First-principles data

Formula	Space group	Method	Result
Nd5Ir2	No. 15	DFT-r2SCAN	enthalpy of formation -0.57 eV atom⁻¹
La2Ni	C2/m	DFT-r2SCAN	elastic stiffness constant C46 -1.1 GPa
Ag2SeF6	P42/mnm	r²SCAN + SOC	valence-band spin splitting 0.00 meV; spin-splitting parameter α of the valence band 0.00 eV Å; magnitude of the conduction-band spin splitting 0.00 meV; CB spin-splitting coefficient α 0.00 eV Å
Nb2NiTe5	Cmcm	r²SCAN+rVV10	absolute value of the nuclear quadrupole coupling constant of niobium 34.3 MHz; highest NQR transition frequency for Nb 5.67 MHz
LuInBr6	C2	r²SCAN+rVV10	volume per atom 31.8 Å³ per atom
β-cryolite (sodium aluminum hexafluoride)	No. 71	DFT-r2SCAN	conduction-band effective mass 0.60 m_0
Ca6RhBi2	No. 189	r²SCAN+rVV10	modulus of rigidity (G) 23.4 GPa; elastic modulus 58.5 GPa; lateral contraction ratio ν 0.25; density 4.68 g/cm³; inverse volume compressibility 39.3 GPa; universal elastic anisotropy (A_U) 0.03
ScZr2Ir	Immm	DFT-r2SCAN	elastic stiffness constant C44 55.1 GPa; elastic stiffness constant C55 86.0 GPa; elastic stiffness constant C66 45.6 GPa
Ca4Mn4O11	P21	r²SCAN+U	mean Bader effective charge Q_B of Ca 1.59 e; mean Bader effective charge Q_B of Mn 1.87 e; mean Bader effective charge Q_B of O -1.26 e
SrAgIn2	R3m	DFT-r2SCAN	electric field gradient (EFG) V_zz at strontium nuclei -2.43 ×10²¹ V/m²; asymmetry parameter of the electric field gradient at Sr 0.00; absolute value of the nuclear quadrupole coupling constant of strontium 17.9 MHz; highest NQR transition frequency for Sr 2.99 MHz; electric field gradient (EFG) V_zz at silver nuclei 8.37 ×10²¹ V/m²; asymmetry parameter of the electric field gradient at Ag 0.00
BaCoF5	No. 12	r²SCAN+U	enthalpy of formation -3.06 eV atom⁻¹
MoIr5Ga4	P4/mmm	DFT-r2SCAN	computed E_g^SOC 0.00 eV
YIr2Ga5	No. 71	DFT-r2SCAN	enthalpy of formation -0.58 eV atom⁻¹
FeGaAl	I4mm	DFT-r2SCAN	wavelength of the reflectance dip 530 nm; dip reflectance 49 %
YbCu2	No. 194	DFT-r2SCAN	g(E_F) 0.63 per eV per atom
V2FePt	No. 123	DFT-r2SCAN	D(E_F) with spin-orbit interaction 0.72 per eV per atom; E_coh with spin-orbit coupling 4.99 eV atom⁻¹